6-cation-layer (100) free-standing slab of AlN in the body-centred tetragonal (P42/mnm) phase, Miller indices referred to a 5.3 × 5.3 × 3.1 Å cell, 2×1 surface cell, 2 H2O adsorbed per 33 Å² cell on each surface | r2SCAN+rVV10 (remark: not checked against measurements) | average bond length of 4-fold coordinated surface N 1.90 Å | average metal–NH2 bond length of surface μ_1-NH2 1.79 Å | average bond length of 3-fold coordinated surface O 1.84 Å
a free-standing (100) film of 8 cation layers cut from tetragonal (P42/nmc) Hf0.5Zr0.5O2, indexed on a 3.6 × 3.6 × 5.2 Å cell, Hf and Zr in alternate planes, with 1 × (O replaced by NH) on each face per 37 Å² cell | r2SCAN+rVV10 (remark: not checked against measurements; it may have no barrier to the lower form; only metastable) | mean N–cation bond distance, N with 4 cation neighbors, film interior 2.15 Å | film-interior average Bader charge of nitrogen bonded to 4 cations -1.63 e
a free-standing (010) film of 6 cation layers cut from antipolar orthorhombic (Pbca) HfO2, indexed on a 10.0 × 5.2 × 5.0 Å cell, with 2 × (O replaced by NH) on each face per 50 Å² cell | r2SCAN+rVV10 (remark: not checked against measurements) | average bond length of 4-fold coordinated surface N 2.17 Å | average Bader charge of 4-fold coordinated surface N -1.72 e | mean bond distance from surface NH2 to its 2 neighbouring cations 2.24 Å | average Bader charge per surface NH2 group with 2 cation neighbors -0.59 e | average bond length of 2-fold coordinated surface O 1.97 Å | average Bader charge of 2-fold coordinated surface O -1.24 e